Crystal  Symmetry  Case  Functional  Remark  Result
In₂Pt₃  P6₃/mmc, No. 194  Ge atom occupying an In lattice site (site 1 of 3), substitution level 1/16  r2SCAN+SOC  -  electronic density of states near the Fermi level (within about 0.4 eV) 0.232 states/eV per atom
Hf2MnPd9  P4/mmm  Nb substituting for Hf, 1 in 4  GGA-PBEsol  -  electronic density of states near the Fermi level (within about 0.4 eV) 0.388 states/eV per atom; spin polarization near the Fermi level 20.09 %; net spin magnetic moment per cell 8.905 μB; maximum spin magnetic moment on a single atom 4.067 μB
AsGa₃InSb₃  R3m, No. 160  neutral In on the Sb site (next to 3 Ga and 1 In), cell size N_atoms = 32  HSE06 hybrid DFT  -  electronic density of states near the Fermi level (within about 0.4 eV) 0.146 states/eV per atom
Al₅CuTa₂  P4/mmm, No. 123  Au atom occupying a Cu lattice site, substitution level 1/4  vdW-DF2  -  electronic density of states near the Fermi level (within about 0.4 eV) 0.548 states/eV per atom
Hf5Se9Te  P3m1  -  rVV10  -  electronic density of states near the Fermi level (within about 0.4 eV) 0.197 states/eV per atom
TiAl3-type InPd₃  -  Sb atom occupying a Pd lattice site (site 2 of 2), substitution level 1/24  HSE06 hybrid DFT  -  electronic density of states near the Fermi level (within about 0.4 eV) 0.294 states/eV per atom
Sc5PSe4  I4/m  Cl substituting for Se, 1 in 12  r2SCAN+SOC  -  electronic density of states near the Fermi level (within about 0.4 eV) 0.476 states/eV per atom
Sn₄TaTi  I4/mcm, No. 140  Bi atom occupying a Ta lattice site, substitution level 1/4  GGA-PBEsol  -  electronic density of states near the Fermi level (within about 0.4 eV) 0.673 states/eV per atom
LaMg₃Rh₈  Cm, No. 8  neutral Mg on the Rh site (site 4 of 4), cell size N_atoms = 36  GGA-PBEsol  -  electronic density of states near the Fermi level (within about 0.4 eV) 0.837 states/eV per atom
CoIrPdY₄  P2/m, No. 10  -  HSE06 hybrid DFT  -  electronic density of states near the Fermi level (within about 0.4 eV) 0.430 states/eV per atom; mixing energy relative to Y₄Ir₂Pd and Y₄Co₂Pd in the R3̄m structure 2.568 meV per atom
InSc  P4/mmm, No. 123  Zr atom occupying a Sc lattice site, substitution level 1/16  MS-B86bl  -  electronic density of states near the Fermi level (within about 0.4 eV) 0.832 states/eV per atom
HfS₂SnTe₂  P3m1, No. 156  Cl atom occupying a Te lattice site (site 4 of 4), substitution level 1/12  SCAN+rVV10  -  electronic density of states near the Fermi level (within about 0.4 eV) 0.301 states/eV per atom
CoSiTi  P31m, No. 157  Y atom occupying a Ti lattice site, substitution level 1/9  r2SCAN+SOC  -  electronic density of states near the Fermi level (within about 0.4 eV) 0.632 states/eV per atom
Au₃O₄  P2₁/c, No. 14  -  r2SCAN+rVV10  -  electronic density of states near the Fermi level (within about 0.4 eV) 0.366 states/eV per atom
Mo12IrNiAl2  Pmm2  neutral Al vacancy (site 1 of 2), 32-atom cell  HSE06 hybrid DFT  doubtful: the average over energy may be far from the value at the Fermi level itself, and can even change the other way  electronic density of states near the Fermi level (within about 0.4 eV) 0.653 states/eV per atom
CGe₂Si₃  Cm, No. 8  neutral C vacancy, cell size N_atoms = 36  r2SCAN meta-GGA  -  electronic density of states near the Fermi level (within about 0.4 eV) 0.127 states/eV per atom
Au₃In₃PdSn₂  P3m1, No. 156  neutral In vacancy (6-fold site), cell size N_atoms = 36  vdW-DF-C09  -  electronic density of states near the Fermi level (within about 0.4 eV) 0.382 states/eV per atom
LaMg₅Y₂  I4/mmm, No. 139  neutral B interstitial, cell size N_atoms = 40  HSE06 hybrid DFT  -  electronic density of states near the Fermi level (within about 0.4 eV) 0.526 states/eV per atom
Al₃Ge₂NiY₃  P31m, No. 157  -  MS-B86bl  -  electronic density of states near the Fermi level (within about 0.4 eV) 0.438 states/eV per atom
InPd₃Ti₂  P3̄m1, No. 164  Zn atom occupying a Pd lattice site (next to 1 In, 6 Pd and 7 Ti), substitution level 1/18  BEEF-vdW  -  electronic density of states near the Fermi level (within about 0.4 eV) 0.972 states/eV per atom
Al₃CuLa₂Zn₄  P4̄m2, No. 115  neutral La on the Zn site (site 3 of 3), cell size N_atoms = 30  DFT-LDA  -  electronic density of states near the Fermi level (within about 0.4 eV) 0.450 states/eV per atom
L11 CuPt  R3̄m, No. 166  -  MGGAC  -  electronic density of states near the Fermi level (within about 0.4 eV) 0.472 states/eV per atom
Mo3WTe8  Pm  -  rev-vdW-DF2  -  electronic density of states near the Fermi level (within about 0.4 eV) 0.329 states/eV per atom
In₆NiRh₅  P2/m, No. 10  neutral Ni on the In site (next to 6 In, 2 Ni and 6 Rh), cell size N_atoms = 24  r2SCAN meta-GGA  -  electronic density of states near the Fermi level (within about 0.4 eV) 0.492 states/eV per atom